First-principles data

Compound  System  Theory  Remark  Result
α-cristobalite SiO2(101) with 4.9 single silanols per nm²  O atom (in C6H21HfN3O4Ta; bonded to H and Ta; donating an H bond to O; one of 3 alike) of the adsorbed product of the step Ta-O-H* + Hf(NMe2)4 → Ta-O-Hf(NMe2)3* + HNMe2 (earlier: TaCl5 binds at O-H and loses Cl as HCl, then H2O replaces the grafted group's Cl with OH, releasing HCl (four times)), coverage 0.61 per nm²  r²SCAN on r²SCAN+rVV10 geometries  the product may have lower forms  Bader charge on O in the ground state -1.22 e; Q_Bader of O (final state, incl. core-hole charge) -0.83 e; change in adsorbate Bader electron population from the ground state to the core-hole state (overestimates electron transfer) 0.16; peak-to-peak variation of the initial-state oxygen 1s shift among like atoms 0.09 eV
hydroxylated (-111) surface of monoclinic HfO2 with 2.3 terminal and 2.3 bridging OH groups per nm²  surface O atom (bonded to H and Hf, and to Hf of the adsorbate; donating an H bond to I; 0.1 Å above the adsorbate-free surface's top heavy atom) beside reacted HfI4 (split into HfI3 (on Hf and O) and I (on Hf)), coverage 0.76 per nm²  r²SCAN on r²SCAN+rVV10 geometries  other products may be lower  Bader charge on O in the ground state -1.31 e; Q_Bader of O (final state, incl. core-hole charge) -0.83 e
bare a-Al2O3 surface  surface O atom (bonded to 2 Al; 3.7 Å below the adsorbate-free surface's top heavy atom) beside reacted HF (split into F (on Al) and H (on O)), coverage 0.90 per nm²  r²SCAN on r²SCAN+rVV10 geometries  one small patch, and a learned potential made the glass; other products may be lower  Bader charge on O in the ground state -1.63 e; Q_Bader of O (final state, incl. core-hole charge) -0.90 e